DFT results

Task: estimate the r²SCAN ΔSCF on r²SCAN+rVV10 geometries result for a surface Ru atom (bonded to 6 Al and 4 Ru, and to O and C of the adsorbate; 0.1 Å above the adsorbate-free surface's top heavy atom) beside reacted Co(CO)3(NO) (split into C2CoNO3 (on Al and Ru) and CO (on Ru)) on bare, unpassivated (110) RuAl (θ = 1.00 nm⁻²) (remark: its lab check passed, but had no case like this; other products may be lower).
Answer: Ru 3d5/2 relative binding energy (substrate line set to zero) 0.10 eV, Ru 3d5/2 initial-state shift vs. the substrate line 0.22 eV and final-state component of the Ru 3d5/2 CLS (referenced to the substrate line) -0.12 eV